| Crystal | Space group | Functional | Mixing energy relative to CsPbCl₃ and CsSnCl₃ in the Pm3̄m structure [meV/atom] |
|---|---|---|---|
| Cs2SnPbCl6 | P4/mmm | DFT (PBEsol) | 1.179 |